DFT results

According to r2SCAN meta-GGA, a Zn atom (with a share of the trapped electrons; neighbours O at 2.02, 2.04 and 2.08 Å; nearest metal In at 2.63 Å; 2.39 Å from the defect) at interstitial H (charge -1; as a hydroxyl; nearest metals Ga at 2.2 Å, Zn at 2.4 Å, Ga at 2.4 Å, In at 2.9 Å and Ga at 3.0 Å) in amorphous InGaZnO4 (remark: not checked against measurements; a learned potential made the glass; metals trap two of the electrons, and in HSE06 such forms are almost never as stable as charge +1; includes a lasting rearrangement of the glass; without the cell's charged background, about 0.2 eV higher per unit of positive charge; with the core hole its sign may differ) has a Zn 1s XPS binding energy shift (initial-state approximation) referenced to the mean of all Zn sites in the defect-free film of 0.94 eV and an initial-state Zn 1s core-level binding energy shift relative to the same atom in the defect-free structure of 0.90 eV.